Within hybrid DFT (HSE06), AgC2N3 (Pnma) (+1% biaxial strain in the (001) plane) is found to have a computed electronic band gap of 4.93 eV.
Within DFT (PBEsol), Be3HgTe4 (P-43m) (-1.5% biaxial strain in the (110) plane) is found to have a frequency of the lowest Γ-point optical mode (negative values denote imaginary frequencies) of 49.61 cm-1.
Within B3LYP, rutile GeO2 (P42/mnm) is found to have a computed electronic band gap of 3.96 eV. In experiments on it, the band gap is 4.68 eV (rutile).
BaMg2AgSi (I4mm) was studied in r2SCAN+SOC, where its E_form equals -0.32 eV per atom.
KRbTiF4Cl2 (Cm) was studied in SevenNet-0+D3(BJ) (machine-learned potential), where its bulk elastic modulus equals 20 GPa.
CaMo2O5 (P21/m) (+1.5% biaxial strain in the (100) plane) was studied in DFT (PBEsol) (remark: doubtful: it relaxed to a cell whose proportions differ from the given one's by over 8%), where its DOS within ~0.4 eV of EF equals 0.442 states/eV per atom, its total energy per atom referenced to zero strain equals 4.301 meV per atom and its mean in-plane stress σ∥ (positive = tensile) equals 3.298 GPa.
Zr2AgCd (P4/mmm) (on the lattice of Zr2AgZn) was studied in SOGGA, where its frequency of the lowest Γ-point optical mode (negative values denote imaginary frequencies) equals 114.9 cm-1.
RbKZnSn (P21/m) (+3.6% biaxial strain in the (001) plane) was studied in DFT (PBEsol) (remark: without LO-TO splitting), where its maximum zone-center phonon frequency (no LO-TO splitting) equals 232 cm-1.